Calculated properties

* wurtzite InN [P63mc], Mn on In's site: DD-RSH-CAM d_min(Mn–N), q = +2 1.95 Å, Δr(Mn) from the lattice site, q = +2 0.01 Å, d_min(Mn–N), q = +1 1.97 Å, Δr(Mn) from the lattice site, q = +1 0.01 Å, d_min(Mn–N), q = 0 2.00 Å, Δr(Mn) from the lattice site, q = 0 0.04 Å
* Pt2Si [I4/mmm], unsupported (001) film with a thickness of 0.4 nm, made, 3 atomic planes, both outermost planes Si, [010] transport at 300 K: r2SCAN (remark: not checked against measurements) width-normalised ballistic conductance for a chemical potential shift of -0.2 eV 1.47 G₀/nm, width-normalised ballistic conductance for a chemical potential shift of -0.1 eV 1.52 G₀/nm, width-normalised ballistic conductance for a chemical potential shift of +0.1 eV 1.64 G₀/nm, width-normalised ballistic conductance for a chemical potential shift of +0.2 eV 1.68 G₀/nm
* bixbyite Y2O3, silicon–nitrogen complex (Si_Y–N_O), charge -2, on the Y site with 6 O at 2.25 to 2.33 Å, atom: Y with 5 O at 2.24 to 2.38 Å, 1 N at 2.40 Å and 1 Si at 2.89 Å, 2.4 Å from the defect: r2SCAN ground-state Bader charge of Y 2.12 e, Δq_Bader(Y) relative to the pristine bulk -0.08 e
* α-cristobalite SiO2(101) with 4.9 single silanols per nm², band of the Si-O stretch of OH bonded to Si (mixed with the bend of OH bonded to Si; motion of the slab's own bonds; the lower in wavenumber of 2 such; one mode per cell) at the reacting site after the step Zr-O-H* + HfCl4 → Zr-O-HfCl3* + HCl (earlier: ZrCl4 binds at O-H and loses Cl as HCl, then H2O replaces the grafted group's Cl with OH, releasing HCl (three times)), 1.6 nm² cell: rev-vdW-DF2 (remark: such values missed their lab check in r2SCAN+rVV10; the product may have lower forms) band position (harmonic approximation) 889 cm⁻¹
* bare Pt(111), surface Pt atom (bonded to 9 Pt, and to O of the adsorbate; level with the adsorbate-free surface's top heavy atom) beside intact adsorbed iPrOH, coverage 0.94 per nm²: PBEsol ΔSCF on r2SCAN+rVV10 geometries Pt 4f7/2 binding energy (referenced to the Fermi level, calibrated to one measured line) 70.97 eV, Pt 4f7/2 relative binding energy (substrate line set to zero) -0.10 eV
* InP, hydrogen–silicon complex (H_i–Si_In), most stable configuration of each charge state: DD-r2SCAN lowest eigenvalue of the elastic dipole tensor in charge state 0 (positive for lattice expansion) -6.1 eV, second-largest principal component of the elastic dipole tensor for charge state 0 (positive if the defect expands the lattice) -6.1 eV, P_1 in the 0 charge state (elastic dipole principal values ordered P_1 ≥ P_2 ≥ P_3, positive for dilatation of the crystal) -5.2 eV
* HfZrO4 [Pc], tungsten–strontium complex (W_Hf–Sr_Hf), polar orthorhombic phase, Hf and Zr in alternate (001) planes, charge +1, spin 1/2, about C1 symmetry, nucleus: Hf with 7 O at 2.03 to 2.27 Å, 2.08 Å from the atom with the most spin: r2SCAN on HSE06 geometries (remark: this charge is never the stable one) net spin within the atom's Voronoi cell -0.013 electrons
* bare Ge(100), with buckled dimers (p(2×2)), Si atom (bonded to N and 3 C; one of 2 alike) of intact adsorbed SiMe3(NHSiMe3), coverage 0.78 per nm²: r2SCAN ΔSCF on r2SCAN+rVV10 geometries (remark: its lab check passed, but had no case like this) Si 2p3/2 binding energy (referenced to the vacuum level of the adsorbate-free surface, calibrated to one measured line) 106.12 eV